Calculated properties

According to RPBE, substitutional Ru on the Si site at the Si-terminated CoSi<sub>2</sub>(111)/Ti(0001) coincidence interface (interfacial solute density of one atom per 0.86 nm², 7:12 surface cells in coincidence at 10.9°, titanium layer strained by -2.2% and -2.2%) (remark: the same calculation in r2SCAN missed its lab check; an idealized interface, with no sites tried inside the Ti; the partner has distorted; a lower, rearranged form isn't counted; the interface was relaxed in a higher electronic state; the conductor would break within itself first) has a Δ(2γ_int) per solute atom in the Rice-Wang model, solute on the Ti fracture surface (negative = embrittling) of -0.01 eV.
At the RPBE level, N at the coincidence interface of Cu(111) with O-terminated α-quartz SiO2(0001) (one solute atom per 0.66 nm², matched at 4:1 surface cells, rotated by 0°, SiO2 strained by 2.8% and 2.8%) (remark: the same calculation in r2SCAN missed its lab check; an idealized interface, with no sites tried inside the SiO2; the fracture surfaces are metastable; the conductor would break within itself first; the bare oxygen-rich face may have a lower form) shows a Δ(2γ_int) per solute atom in the Rice-Wang model, solute on the Cu fracture surface (negative = embrittling) of -0.89 eV.